{"compound": "Ba-substituted Pbca ZrO2 (antipolar orthorhombic), Ba/(all cations) = 6.25%, compensating O vacancy site fraction = 3.12%", "system": "epitaxial constraint: polar phase (111), biaxial strain 0%, orientation of lowest energy for this phase, 1 SQS, Zr30Ba2O62", "method": "r²SCAN+rVV10", "mean Bader net atomic charge on barium [e]": 1.54, "mean Bader net atomic charge on zirconium [e]": 2.68, "mean Bader net atomic charge on oxygen [e]": -1.34}